Computed values

At the PET-OMat-S (machine-learned potential) level, RbCd4P2As (R-3m) shows an elastic constant C44 of 17.62 GPa, a Poisson's ratio (Hill average) of 0.257, a longitudinal speed of sound in a polycrystal of 3.494 km/s, a transverse speed of sound in a polycrystal of 1.998 km/s and an elastic Debye temperature of 220.7 K.
According to PBEsol, MoNi2Si2 (I4/mmm) has an elastic constant C44 of 80.37 GPa and a Poisson's ratio (Hill average) of 0.393.
At the SevenNet-l3i5 (machine-learned potential) level, Rh2CoBi (I4/mmm) shows an elastic constant C44 of 51.12 GPa, a Poisson's ratio (Hill average) of 0.390, a longitudinal speed of sound in a polycrystal of 4.431 km/s, a transverse speed of sound in a polycrystal of 1.879 km/s and an elastic Debye temperature of 250.3 K.
At the vdW-DF3-opt1 level, chromium diarsenide (P-6m2) shows an elastic constant C44 of 55.41 GPa, a Poisson's ratio (Hill average) of 0.293, a longitudinal speed of sound in a polycrystal of 5.146 km/s, a transverse speed of sound in a polycrystal of 2.784 km/s and an elastic Debye temperature of 359.3 K.